Calculated properties

* B in place of Ga at the 180° domain wall on (11-20) in wurtzite GaN, the armchair inversion boundary, charge 0, one defect per 114 Å² of wall, wall moving held flat: r²SCAN on r²SCAN+rVV10 geometries (remark: not checked against measurements) barrier to the wall stepping through the defect in the more favourable direction 2.225 eV, Eb (wall step through the defect, harder direction) 2.225 eV, highest overall energy barrier for domain-wall motion past the defect in the easier direction 2.522 eV, largest overall uphill energy for the domain wall to get past the defect, harder of the two directions 2.522 eV, total barrier to moving the same area of domain wall with no defect present 2.256 eV